- N dangling bond (backed by two Si) with Se in place of the N near the interface of Si$_3$N$_4$ on the polar faces of GaN, 5.4 Å into the amorphous Si3N4 from interface 1, the Ga face, (0001), of GaN against Si3N4: hybrid DFT (HSE06) (remark: one site in one model; shallow levels aren't counted; the defect moves or rebonds away from this site) q(E$_F$ = E$_{VBM}$), GaN 2 e, equilibrium charge state with E$_F$ at the conduction band edge of GaN 0.00 e
- α-quartz SiO2 (P3221), Al on Si's site next to F on O's site, in its lowest form at each charge: HSEsol (remark: the pair may not be bound; its two charges lie on unlike sites or axes; not checked against measurements) E(0/2-) - E$_{VBM}$ 6.71 eV, dε(0/-2)/dP, referenced to the VBM 6 meV/GPa, shift per unit pressure of the (0/-2) trap depth measured from the conduction band edge, E$_C$ − E$_T$ 98 meV/GPa
- the reaction Al(C2H5)F2* → Al(C2H5)F* + F* on Al/Ru-terminated RuAl(110): rev-vdW-DF2 (remark: this method missed its lab check; the top lies below the separated reactants or products) reaction barrier measured from the adsorbed reactant 0.50 eV, transition-state level on the energy profile, with the gas-phase reactant as zero -1.34 eV
- amorphous In-Ga oxide (In:Ga = 1:1), O atom (neighbours Ga at 1.94 Å (which has 5 O), Ga at 2.09 Å (6 O), In at 2.22 Å (5 O), In at 2.24 Å (6 O)), defect-free, quenched sample 5: LAK ΔSCF on r2SCAN geometries (remark: not checked against measurements; a learned potential made the glass) O 1s core-level binding energy shift relative to the O average in the defect-free film 0.34 eV
- excess boron atom in a-Ti$_{37}$Al$_{27}$C$_{36}$, in one cell, at the highest saddle of the easiest endless path, with nearby atoms Al 2.15, Ti 2.21, Al 2.28, Ti 2.29 Å away: DFT (r2SCAN) (remark: a learned potential made the glass) imaginary mode frequency of B, lowest of three, host atoms frozen 192 cm^-1, second-highest of the three vibrational frequencies of B in the frozen host 409 cm^-1, highest of the three local vibrational mode (LVM) frequencies of B in the frozen host 595 cm^-1
- Ni$_3$Si (Pm$\bar{3}$m), bound I–vacancy pair, with the vacancy on the Ni site,, I next to 11 Ni and 1 Si, one Si atom moved from its own site to a site of Ni, including the vacancy's formation, I taken from I2 gas, removed Ni referred to the pure element: RPBE on rescaled r2SCAN geometries (remark: not checked against measurements) heat of solution without zero-point correction 4.91 eV, impurity solution energy after r2SCAN zero-point correction 4.93 eV
- sublimation Ti2(C11H17)2F6(s) → Ti2(C11H17)2F6(g) (C11H17 has SMILES CCc1c(C)c(C)[c-](C)c1C), molecular crystal, space group P21/c, 8 formula units per primitive cell: r2SCAN+rVV10//rev-vdW-DF2 (remark: the same calculation in rev-vdW-DF2 missed its lab check on differences between like compounds) sublimation energy at 0 K without ZPE 165.6 kJ mol⁻¹, subl. enthalpy (298 K, ΔE$_{static}$ − 2RT approximation) 160.6 kJ mol⁻¹
- hexagonal La$_2$O$_3$, C on the O site, net spin 2 μB at charge +2 and 1 μB at charge +1: HISS (remark: one charge is never the lowest (negative U); the host also self-traps holes; such values missed their lab check) luminescence band width at 0 K for capture of a hole by the defect with charge +1 0.46 eV
- surface decomposition of AlHI* to AlH* + I* on the Al termination of Ni$_2$Al$_3$(10$\bar{1}$1): rev-vdW-DF2 (remark: this method missed its lab check; the saddle has no imaginary mode on a rigid slab) reaction barrier measured from the adsorbed reactant 0.17 eV
- amorphous In-Ga oxide (In:Ga = 3:1), In atom (bonded to 6 O; to 7 O without the defect; 2.59 Å from the defect) at an O vacancy (charge +2; the missing O was bonded to 2 In and 2 Ga; nearest metals Ga at 2.0 Å, Ga at 2.1 Å, In at 2.6 Å, In at 2.7 Å and In at 3.6 Å): LAK on r2SCAN geometries (remark: such values missed their lab check, which had only other elements; a learned potential made the glass) ¹¹⁵In NMR quadrupolar coupling parameter C_Q 204 MHz
- Ti replacing Co at the coincident-site interface formed by Si-terminated CoSi$_2$(111) and Si-terminated 3C-SiC(111), most stable site, one solute atom per 1.10 nm², matched at 9:13 surface cells, rotated by 13.9°, SiC strained by 1.5% and 1.5%: DFT (r2SCAN) (remark: an idealized interface, with no sites tried inside the SiC) distance from the Ti solute to the nearest Si atom 2.41 angstrom, distance from the Ti solute to the nearest C atom 2.45 angstrom, Bader charge of the titanium solute 1.29 e, μ$_{Hirshfeld}$(Ti solute) 0.00 Bohr magnetons, volume of the Voronoi polyhedron around the Ti solute 15.0 Å^3
- Ti (P6$_3$/mmc), substitutional Zn solute on the Ti site at the (0001) deformation fault (I2): DFT (r2SCAN) (remark: not checked against measurements; this method probably overstates the magnetism) E$_{seg}$ at the site nearest the fault plane, negative for binding -0.203 eV
- amorphous In-Zn mixed oxide with a molar In-to-Zn ratio of 5:1, In atom (bonded to 6 O; 2.58 Å from the defect) at interstitial H (charge -1; as a hydroxyl; nearest metals Zn at 2.4 Å, In at 2.6 Å, In at 2.9 Å, In at 3.0 Å and In at 3.0 Å): DFT (r2SCAN) (remark: such values missed their lab check, which had only other elements; a learned potential made the glass; the structure isn't a minimum in HSE06; it may ionize in a larger cell; metals trap two of the electrons, and in HSE06 such forms are almost never as stable as charge +1; includes a lasting rearrangement of the glass) ¹¹⁵In NMR quadrupolar coupling parameter C_Q 193 MHz, η (EFG) 0.78
- an extra Li atom in amorphous HfO2, charge +1, Fermi level at mid-gap, mean over cells' lowest sites: DD-PBE0 on r2SCAN geometries (remark: not checked against measurements; a learned potential made the glass) solution energy relative to a free Li atom -3.94 eV
- an intermediate of the gas-phase silylation Cu(dmap)2 + SiH2Cl2 → Cu(SiHCl2)(dmap) + Hdmap, doublet, whose only reacting bonds are the old Cu-O and the new H-O; Hdmap: 1-dimethylamino-2-propanol, dmap: 1-dimethylamino-2-propoxide: PBE0-D3(BJ)//ωB97X-D3(BJ) (remark: not checked against measurements) ΔH_298 with respect to the isolated reactants 27.1 kJ mol⁻¹
- tetragonal SrTiO$_3$ (I4/mcm), Na on the Sr site paired with Sc on the Ti site, charge -1, spin 1/2, about C1 symmetry, nucleus: Sr with 12 O at 2.63 to 2.88 Å, 2.87 Å from the atom with the most spin: DD-PBE0 on HSE06 geometries (remark: this charge is never the stable one; some of the distortion may be the host's own; the isotropic part lacks core polarization) isotropic HFC of ⁸⁷Sr 2.98 MHz, ⁸⁷Sr anisotropic hyperfine coupling b (A∥ = a + 2b) -0.16 MHz
- α-Al$_2$O$_3$, Ca on the Al site paired with Hf on the Al site, charge +2, spin 1, about C1 symmetry, nucleus: Ca with 6 O at 2.06 to 2.38 Å, part of the defect, 4.13 Å from the atom with the most spin: PBEsol on HSE06 geometries C$_Q$(⁴³Ca) 4.21 MHz, local spin population from Voronoi analysis 0.032 electrons
- CoAl (Pm$\bar{3}$m), randomly distributed C interstitials, 11.8 per 100 lattice sites, begun with parallel moments: DFT-PBEsol (remark: a cell changed shape, which a film might not allow; not fully relaxed) typical C–C NN distance 3.28 angstrom, typical distance d(C–Al) to the closest Al atom 2.07 angstrom, typical distance d(C–Co) to the closest Co atom 1.73 angstrom, typical Al–Al NN distance 2.77 angstrom, typical distance d(Al–Co) to the closest Co atom 2.41 angstrom, typical Co–Co NN distance 2.71 angstrom
- bilayer of α-In2Se3-type In2S3 (fourfold side up) on α-In2Se3-type In2S3 (fourfold side down) midway between AbBcA BaCcB and AbBcA CbAaC stacking, under a vertical pressure of 2 GPa, sites lettered from the bottom, anions in capitals: DFT (LDA) (remark: not checked against measurements; a layer's own planes slip at some shifts, so it may keep its form only by symmetry) energy (enthalpy) relative to AbBcA BaCcB stacking 45.61 meV per unit cell, d$_{int}$ (distance between the layers' facing atomic planes) 2.658 angstrom
- Co at the Σ3 (112)[1-10] symmetric tilt grain boundary in fcc Cu, substituting for Cu, 1.6 solute atoms per nm²: r2SCAN + Landauer transport (remark: this method missed its lab check on pure metals' clean boundaries; the solute hardly binds there; the solute's site lies off the boundary plane; the functionals differ widely on the added resistance; what a magnetic solute adds depends strongly on the functional; may not be converged) specific resistance, ↑ spin channel only 0.211 fΩ m², specific resistance for spin-down electrons 0.329 fΩ m²
- the reaction Sc(acac)3* → Sc(acac)2* + acac* on Al/Sc-terminated Al3Sc(111) precovered with 4.9 CH3 per nm², 2.03 nm² cell, acac: acetylacetonate: rev-vdW-DF2 (remark: this method missed its lab check on clean surfaces' barriers; DFT didn't follow the whole path; it binds differently on the clean surface) ΔΔE_TS (covered − clean, each vs. gas phase) 1.91 eV
- reaction Ir(EtCp)(chd)* → Ir(cyclo[C(CHCH3)CHCHCHCH])(chd)* + H* on Ir(211) precovered with 7.7 CO per nm², 1.82 nm² cell, chd: 1,3-cyclohexadiene: RPBE//rev-vdW-DF2 (remark: the barrier may be far too high, as the path may not begin at the reactant's lowest pose) transition-state level on the energy profile, with the gas-phase reactant as zero 4.98 eV
- cyclo[CH(SiCl)CHCHCHCH] adsorbed on Si-terminated Mo5Si3(110): rev-vdW-DF2 Bader net charge Q$_{ads}$ -1.14 e, ΔΦ upon adsorption (1 adsorbate per 1.01 nm²) -0.35 eV, highest harmonic wavenumber of the adsorbate 3096 cm^-1
- vapor-phase conversion of IrCl3 and SiH2I2 into IrCl2I and SiH2ClI by exchange of ligands: CCSD(T)//ωB97X-D3(BJ) (remark: not checked against measurements; strong spin-orbit coupling is left out) enthalpy of reaction at 298 K -73.1 kJ mol⁻¹